r2SCAN+rVV10 run on a free-standing (110) film of 4 cation layers cut from α-PbO2-type (Pbcn) GeO2, indexed on a 4.3 × 5.3 × 4.8 Å cell, with 3 H2O taken up on each face per 33 Å² cell (remark: not checked against measurements) finished: average cation Bader charge in cation layer 1 from the surface (averaged over both surfaces) = 2.58 e, average cation Bader charge in cation layer 2 from the surface (averaged over both surfaces) = 2.59 e
r2SCAN+rVV10 run on free-standing slab model of the (011) surface of polar orthorhombic Pmn2_1 HfO₂ containing 5 cation layers, indexed on a 3.4 × 5.1 × 3.8 Å cell, at -1.5% biaxial strain, bare, faces named by its polarization as cut (remark: not checked against measurements; the film left that phase as it relaxed, and what it became depends on the search) finished: average cation Bader charge in cation layer 1 (counted from the positive polar surface) = 2.63 e, average cation Bader charge in cation layer 2 (counted from the positive polar surface) = 2.66 e, average cation Bader charge in cation layer 3 (counted from the positive polar surface) = 2.65 e, average cation Bader charge in cation layer 4 (counted from the positive polar surface) = 2.66 e, average cation Bader charge in cation layer 5 (counted from the positive polar surface) = 2.63 e